Calculated properties

Calculations on C₂₁H₁₆FN (space group P-1) with r2SCAN+rVV10 yield a me* of 7.80 m_0.

Calculations on alpha-potassium gadolinium tungstate with r²SCAN yield a me* of 4.20 m_0.

With r²SCAN, we obtain for Sr2SiO3Cl2 (space group I4/m) a me* of 0.48 m_0.

Calculations on C₄H₈CoO₇ (space group P-1) with r2SCAN+U+rVV10 yield a me* of 4.50 m_0.

With r²SCAN, we obtain for Cs3AcV2O8 (space group P-3m1) a me* of 1.50 m_0.

With r²SCAN, we obtain for Li₂LaNpO₂Te₂ (space group P4mm) a me* of 1.40 m_0.

Calculations on Rb₂NaAlH₆ (space group Fm-3m) with r²SCAN yield a me* of 0.40 m_0.

Calculations on Tb₃CuSnS₇ (space group P6₃) with r²SCAN yield a me* of 0.79 m_0.

Calculations on Rb₂SrPa₂O₇ (space group I4/mmm) with r²SCAN yield a me* of 21.00 m_0.

Calculations on ZrNbO₄F (space group P222₁) with r²SCAN yield a me* of 1.80 m_0.

Calculations on Tl₂SrTa₂O₇ (space group C2/m) with r2SCAN+rVV10 yield a me* of 0.48 m_0.

With r2SCAN+U, we obtain for HfGeVO₆ (space group P4₂nm) a me* of 12.00 m_0.